Computed values

AlCu<sub>2</sub>GaTe<sub>4</sub> [I-4], vacancy on the Ga sublattice (V<sub>Ga</sub>), at the allowed chemical potentials that minimize its formation energy; r2SCAN+rVV10 with HSE06 band edges (remark: further charges may be stable); defect formation energy at the valence band maximum (q = 0): 2.16 eV; defect formation energy at the valence band maximum (q = -1): 2.25 eV; defect formation energy at the valence band maximum (q = -2): 2.63 eV; defect formation energy at the valence band maximum (q = -3): 3.37 eV
BaF<sub>10</sub>Te<sub>2</sub> [C2/c]; r2SCAN+rVV10; monolayer electron affinity: 1.77 eV; layer thickness d (between outermost atomic centres): 6.47 angstrom; interlayer distance in the bulk crystal: 7.96 angstrom; shortest interlayer contact: 2.83 angstrom